Q: What does PBEsol give for V<sub>Nb</sub><sup>0</sup> in Co<sub>2</sub>Nb (Fd-3m) (24-atom supercell, Co-rich conditions)?
A: The formation energy is 1.90 eV.

Task: estimate the r2SCAN result for Al<sub>4</sub>CoNiRu<sub>2</sub> (Cmmm).
Answer: lattice constant a 5.896 Å, lattice constant b 11.48 Å and lattice constant c 2.945 Å